Simulation summary

LiPtAsO5 (space group P-1, triclinic)
functional: HSE06
calculated band-gap energy: 4.0 eV

Zn2TaN3 (space group Imm2)
functional: r2SCAN
shear modulus of elasticity: 63 GPa
elastic modulus: 167 GPa

TmCrS3 (space group P6322, hexagonal)
functional: r2SCAN
remark: 4f moments left out
net magnetization: 0.0 Bohr magnetons per atom

K3NaSr3Mn12Ga4As14Te2 (space group P-3m1, trigonal)
functional: r2SCAN
E_form: -0.7 eV per atom

In5Te6 (space group C2/m, monoclinic)
functional: r2SCAN+rVV10
crystallographic density Dx: 6.65 g/cm3
ΔE vs. competing phases: 26 meV atom⁻¹
energy of cohesion: 2.97 eV per atom
density of states at the Fermi energy: 0.25 per eV per atom

ScMgB4 (space group P6/mmm), (10-13) surface
functional: r2SCAN
surface formation energy: 2.3 J m-2

LiAuGe2Cl6 (space group Pa-3, cubic), (110) surface
functional: r2SCAN
surface formation energy: 0.1 J m-2

MgAs2P2 (space group P41212, tetragonal), temperature: 900, bands: hse06, carriers: electrons, doping: 19
functional: phonons at Γ and the response to a field (r2SCAN+rVV10)
static dielectric constant used in AMSET: 12.6
effective polar-optical-phonon (POP) energy: 32 meV